DFT results

| crystal | case | theory | remark | minimum bond distance r_min(Si–C) [angstrom] | distance from Si to its farthest bonded C neighbor [angstrom] | bond length between adsorbate Si and surface O [angstrom] | z − z(top heavy atom of the adsorbate-free surface) [angstrom] |
|---|---|---|---|---|---|---|---|
| clean (111)-oriented Cu₂O surface | Si atom (in C3H9Si; bonded to 3 C, and to O of the surface) of reacted SiMe3Cl (split into C3H9Si (on Cu and O) and Cl (on Cu)), at a coverage of 0.81/nm² | r2SCAN+rVV10 | another termination may be more stable; the surface is metastable, as it has a lower form; includes a rearrangement of the slab; other products may be lower | 1.85 | 1.88 | 1.69 | 1.6 |